Q: What does r2SCAN+U give for MnMgO₂ (space group P2₁/m)?
A: The elastic constant (C46) is 14.6 GPa.

Task: estimate the r2SCAN+rVV10 result for IrCrTe₄ (space group C2/m).
Answer: shear modulus 18.0 GPa, Young's modulus 48.1 GPa, Poisson ratio 0.34, density 8.29 g/cm³, hydrostatic bulk modulus 45.5 GPa and universal anisotropy index 1.9

Q: What does r2SCAN give for AlTaO4 (space group Pnc2)?
A: The field gradient Vzz (Al) is -1.21 ×10²¹ V/m², the field gradient's asymmetry (Al) is 0.50, the quadrupole coupling size (Al) is 4.30 MHz, the highest NQR line (Al) is 1.24 MHz, the field gradient Vzz (Ta) is 31.9 ×10²¹ V/m² and the field gradient's asymmetry (Ta) is 0.09.

Q: What does r2SCAN+U give for MnBiNaF₆ (space group P3̄1c)?
A: The theoretical band gap is 3.83 eV.

Q: What does r2SCAN+rVV10 give for Cu₂NaSbCl₆ (space group R3̄)?
A: The hole mass (in the ab plane) is 8.4 m_e and the hole mass (along c) is 19 m_e.

Q: What does r2SCAN give for SnRh₅Sc₆ (space group Immm)?
A: The unscreened plasma energy of free electrons is 3.68 eV, the lowest plasmon is 12.76 eV, the plasmonic quality −ε1/ε2 at 633 nm is 0.43, the sunlight absorbed by an opaque piece is 41 %, the daylight through a 10 nm film is 51 % and the width of hyperbolic range is 0.00 eV.

Task: estimate the r2SCAN result for Pt₅Ni₅W₂ (space group C2/m).
Answer: interband ε2 (0.5 eV) 91, interband ε2 (0.75 eV) 69, interband ε2 (1 eV) 65, interband ε2 (1.25 eV) 54, interband ε2 (1.5 eV) 48 and interband ε2 (2 eV) 42

Q: What does r2SCAN give for GeO₂ (space group I4₁/amd)?
A: The energy of formation is -1.74 eV/atom.
Experimentally, GeO2 (phase not stated) has a formation enthalpy of -536.8 kJ/mol (298 K).

Q: What does r2SCAN+rVV10 give for CeSbTe (space group Pnma)?
A: The nearest neighbours (Sb–Sb) is 3.04 Å and the nearest neighbours (Ce–Te) is 3.21 Å.

Task: estimate the r2SCAN result for Ti₃MnMg₂S₈ (space group R3̄m).
Answer: elastic constant (C11) 125 GPa, elastic constant (C12) 55.3 GPa, elastic constant (C13) 55.2 GPa, elastic constant (C33) 137 GPa, elastic constant (C44) 20.2 GPa and elastic constant (C14) 9.6 GPa

Q: What does r2SCAN+rVV10 give for C₁₀H₁₄B₂Cl₄CuN₂O₄ (space group P1̄)?
A: The electrons per atom (filled shells, B 2p) is 1.3, the band centre from the valence band top (filled shells, B 2p) is -5.72 eV, the electrons per atom (filled shells, C 2p) is 2.8, the band centre from the valence band top (filled shells, C 2p) is -5.53 eV, the electrons per atom (filled shells, O 2p) is 4.9 and the band centre from the valence band top (filled shells, O 2p) is -4.88 eV.

Task: estimate the r2SCAN result for Pt₆PdTa (space group P4/mmm).
Answer: shear modulus 95.4 GPa, Young's modulus 256 GPa, Poisson ratio 0.34, density 19.7 g/cm³, hydrostatic bulk modulus 264 GPa and universal anisotropy index 0.44

Task: estimate the r2SCAN+U result for Cr₂MnTeO₈ (space group Cmmm).
Answer: distance to the next valence band of its spin 0.03 eV

Q: What does r2SCAN give for In₃Zn₁₁ (space group Immm)?
A: The resistivity times mean free path along worst axis is 9.32 ×10⁻¹⁶ Ω m².

Task: estimate the r2SCAN result for PuCuSrS₃ (space group Cmcm).
Answer: electron mass (along c) 2.1 m_e and electron mass (along a) 8.7 m_e

Task: estimate the r2SCAN result for Ga₂NiY₈ (space group C2/m).
Answer: log moment slope with log volume 5.56 and hydrostatic bulk modulus 52.0 GPa

Task: estimate the r2SCAN+U result for MoCdTlF₇ (space group Cmcm).
Answer: electron density of states mass 3.1 m_e, effective density of conduction states at 300 K 1.4e+20 per cm³, distance to the next conduction band of its spin 0.00 eV, distance to the conduction bottom of the other spin 0.61 eV, hole mass 12 m_e and hole density of states mass 8.7 m_e

Task: estimate the r2SCAN result for CdMg₃O₄ (space group Pmmm).
Answer: nearest neighbours (Mg–O) 2.06 Å and nearest neighbours (Cd–O) 2.19 Å

Q: What does r2SCAN give for Y₂CeLi₃S₆ (space group C2/m)?
A: The energy of formation is -2.10 eV/atom.

Q: What does r2SCAN give for SnGaPt₂ (space group Pnma)?
A: The plasma frequency is 5.50 eV, the rms Fermi velocity is 7.85 ×10⁵ m/s, the resistivity times mean free path is 13.9 ×10⁻¹⁶ Ω m², the lowest plasma frequency is 5.06 eV, the highest plasma frequency is 5.81 eV and the resistivity times mean free path along best axis is 12.0 ×10⁻¹⁶ Ω m².

Q: What does r2SCAN give for PdPtGe2 (space group Pmn21)?
A: The elastic constant (C11) is 191 GPa, the elastic constant (C12) is 127 GPa, the elastic constant (C13) is 121 GPa, the elastic constant (C22) is 218 GPa, the elastic constant (C23) is 110 GPa and the elastic constant (C33) is 207 GPa.

Task: estimate the r2SCAN result for Fe2TaSn (space group Fm-3m).
Answer: states at Fermi level with spin-orbit coupling 0.31 per eV per atom

Q: What does r2SCAN give for La2PdPt (space group R-3m)?
A: The interband ε2 (3 eV) is 12 and the interband ε2 (5 eV) is 6.3.

Q: What does HSE06 give for Cu₂CeNaCl₈ (space group P1̄)?
A: The theoretical band gap is 0.81 eV.